First-principles data

crystal & method & remark & result \\
\hline
Si$_{0.8}$Zr$_{0.2}$O$_{2}$/single-layer molybdenum disulfide heterojunction & r²SCAN with hybrid band edges & a learned potential made the glass; this method failed its lab check & electron barrier height 2.997 eV; hole barrier height 3.896 eV \\
ruthenium (10-11) contact to single-layer molybdenum diselenide & r²SCAN+rVV10 with HSE06 band edges & this method failed a lab check: a barrier's change between two contacts, against spectra & Φ$_{Bn}$ 0.842 eV; Φ$_{Bp}$ 0.963 eV \\